Calculated properties

gas-phase dissociative electron attachment e⁻ + Se(SiMe3)F → SeF⁻ + SiMe3
functional: CCSD(T)//ωB97X-D3(BJ)
remark: not checked against measurements
0 K thermochemical limit for the reaction: 1.11 eV

dissociative attachment (e + TaF → Ta⁻ + F, gas phase)
functional: ωB97M-V//ωB97X-D3(BJ)
remark: not checked against measurements; includes a large, rough spin-orbit shift; an atom's spin-orbit lowering may be too small
0 K thermochemical limit for the reaction: 6.13 eV

H atom elimination from SiHClI upon gas-phase electron capture to leave the SiClI⁻ anion
functional: CCSD(T)//ωB97X-D3(BJ)
remark: not checked against measurements
0 K thermochemical limit for the reaction: 0.54 eV

gas-phase dissociative ionization e⁻ + Nb(NMe2)3 → Nb(NMe2)2⁺ + NMe2 + 2 e⁻
functional: r2SCAN-D4//ωB97X-D3(BJ)
remark: not checked against measurements
0 K thermochemical limit for the reaction: 8.71 eV

polar dissociation of an isolated ZrCl2Br2 molecule to ZrClBr2⁺ and Cl⁻ by electron impact
functional: CCSD(T)//ωB97X-D3(BJ)
remark: not checked against measurements
0 K thermochemical limit for the reaction: 9.11 eV

gas-phase dissociative ionization e⁻ + TaCl4(OtBu) → TaCl4⁺ + OtBu + 2 e⁻
functional: ωB97M-V//ωB97X-D3(BJ)
remark: not checked against measurements
0 K thermochemical limit for the reaction: 11.47 eV

the gas-phase ion-pair formation e⁻ + SiMe2(OiPr) → SiMe(OiPr)⁺ + CH3⁻ + e⁻
functional: ωB97M-V//ωB97X-D3(BJ)
remark: not checked against measurements
0 K thermochemical limit for the reaction: 9.77 eV

gas-phase electron-impact dissociative ionization CH3CF2CH3 + e⁻ → CH3⁺ + CH3CF2 + 2e⁻, parent molecule: 2,2-difluoropropane
functional: ωB97M-V//ωB97X-D3(BJ)
0 K thermochemical limit for the reaction: 13.83 eV

gas-phase electron-impact dissociative ionization VO2(OH) + e⁻ → OH⁺ + VO2 + 2e⁻
functional: CCSD(T)//ωB97X-D3(BJ)
remark: not checked against measurements; some of this molecule's thresholds have a large triples correction
0 K thermochemical limit for the reaction: 17.81 eV

reaction SnF3Br(g) + e⁻ → SnF2Br⁺(g) + F(g) + 2e⁻
functional: ωB97M-V//ωB97X-D3(BJ)
remark: not checked against measurements
0 K thermochemical limit for the reaction: 13.84 eV

gas-phase dissociative electron attachment e⁻ + Si(OMe)3(StBu) → Si(OMe)2(StBu) + OCH3⁻
functional: PBE0-D3(BJ)//ωB97X-D3(BJ)
remark: not checked against measurements
0 K thermochemical limit for the reaction: 3.48 eV

the gas-phase dissociative electron attachment e⁻ + iPr-amd → (CH3)2CHNCNCH(CH3)2 + CH3⁻, parent molecule: the neutral radical of the N,N'-diisopropylacetamidinato ligand
functional: B2GP-PLYP-D3(BJ)//ωB97X-D3(BJ)
remark: not checked against measurements
0 K thermochemical limit for the reaction: 0.86 eV

H atom elimination from SnH3(CF3) upon gas-phase electron capture to leave the SnH2(CF3)⁻ anion
functional: B2GP-PLYP-D3(BJ)//ωB97X-D3(BJ)
remark: not checked against measurements
0 K thermochemical limit for the reaction: 0.55 eV

the gas-phase dissociative electron attachment e⁻ + MoCpH2 → MoH2 + Cp⁻
functional: B2GP-PLYP-D3(BJ)//ωB97X-D3(BJ)
remark: not checked against measurements
0 K thermochemical limit for the reaction: 1.81 eV

polar dissociation of an isolated TiClI molecule to TiI⁺ and Cl⁻ by electron impact
functional: r2SCAN-D4//ωB97X-D3(BJ)
remark: not checked against measurements
0 K thermochemical limit for the reaction: 8.30 eV

the gas-phase dissociative ionization e⁻ + W(CO)5(CNMe) → W(CO)4(CNMe)⁺ + CO + 2 e⁻, CNMe: methyl isocyanide
functional: r2SCAN-D4//ωB97X-D3(BJ)
remark: not checked against measurements
0 K thermochemical limit for the reaction: 9.67 eV

gas-phase dissociative electron attachment e⁻ + P(OEt)2 → P(OEt)⁻ + OEt
functional: CCSD(T)//ωB97X-D3(BJ)
remark: not checked against measurements; a structure keeps a stray imaginary mode
0 K thermochemical limit for the reaction: 2.93 eV

gas-phase dipolar dissociation e⁻ + VF → V⁺ + F⁻ + e⁻
functional: PBE0-D3(BJ)//ωB97X-D3(BJ)
remark: not checked against measurements
0 K thermochemical limit for the reaction: 9.07 eV

gas-phase electron-impact dissociative ionization e + Mo(CF3)Cl5 → MoCl5⁺ + CF3 + 2e
functional: r2SCAN-D4//ωB97X-D3(BJ)
remark: not checked against measurements
0 K thermochemical limit for the reaction: 9.40 eV

gas-phase dissociative electron attachment e⁻ + MnCpF → MnCp⁻ + F
functional: PBE0-D3(BJ)//ωB97X-D3(BJ)
remark: not checked against measurements
0 K thermochemical limit for the reaction: 4.80 eV

the gas-phase ion-pair formation e⁻ + CH3CF=CH2 → CH2CFCH2⁺ + H⁻ + e⁻, parent molecule: 2-fluoropropene
functional: B2GP-PLYP-D3(BJ)//ωB97X-D3(BJ)
remark: not checked against measurements
0 K thermochemical limit for the reaction: 11.66 eV

Cl⁺ fragment ion production via e⁻ + TaHCl3 → TaHCl2 + Cl⁺ + 2e⁻ in the gas phase
functional: ωB97M-V//ωB97X-D3(BJ)
remark: not checked against measurements
0 K thermochemical limit for the reaction: 17.58 eV

gas-phase ion-pair formation e⁻ + Nb(OMe)3 → Nb(OMe)2⁺ + OCH3⁻ + e⁻
functional: PBE0-D3(BJ)//ωB97X-D3(BJ)
remark: not checked against measurements
0 K thermochemical limit for the reaction: 9.14 eV

I atom elimination from AlF2I upon gas-phase electron capture to leave the AlF2⁻ anion
functional: CCSD(T)//ωB97X-D3(BJ)
remark: not checked against measurements
0 K thermochemical limit for the reaction: 1.45 eV

gas-phase dissociative ionization e⁻ + BMe2(NEt2) → BMe2 + NEt2⁺ (rearranged) + 2 e⁻
functional: ωB97M-V//ωB97X-D3(BJ)
remark: not checked against measurements
0 K thermochemical limit for the reaction: 10.40 eV

gas-phase electron-impact dissociative ionization AlH2(AsH3) + e⁻ → AsH3⁺ + AlH2 + 2e⁻
functional: B2GP-PLYP-D3(BJ)//ωB97X-D3(BJ)
remark: not checked against measurements
0 K thermochemical limit for the reaction: 10.09 eV

gas-phase dissociative electron attachment e⁻ + CF2=CFCH=CH2 → CH2CCFCF2 + H⁻, parent molecule: 1,1,2-trifluoro-1,3-butadiene
functional: r2SCAN-D4//ωB97X-D3(BJ)
remark: not checked against measurements
0 K thermochemical limit for the reaction: 3.53 eV

gas-phase dissociative ionization e⁻ + CHCl=CHCl → CHClCCl⁺ + H + 2 e⁻, parent molecule: (Z)-1,2-dichloroethylene
functional: CCSD(T)//ωB97X-D3(BJ)
0 K thermochemical limit for the reaction: 13.37 eV

gas-phase dissociative ionization e⁻ + GeH2(OMe2) → GeH2 + Me2O⁺ + 2 e⁻
functional: B2GP-PLYP-D3(BJ)//ωB97X-D3(BJ)
remark: not checked against measurements
0 K thermochemical limit for the reaction: 10.56 eV

gas-phase dissociative ionization e⁻ + Al(MeCp) → Al + MeCp⁺ + 2 e⁻
functional: ωB97M-V//ωB97X-D3(BJ)
remark: not checked against measurements; a ground state's spin is unsure
0 K thermochemical limit for the reaction: 12.01 eV

reaction CBr2I2(g) + e⁻ → CBr2I⁺(g) + I(g) + 2e⁻
functional: ωB97M-V//ωB97X-D3(BJ)
0 K thermochemical limit for the reaction: 9.27 eV

loss of neutral PF3 on electron ionization of gas-phase Ag(PF3) to leave Ag⁺ and 2 free electrons
functional: ωB97M-V//ωB97X-D3(BJ)
remark: not checked against measurements
0 K thermochemical limit for the reaction: 7.31 eV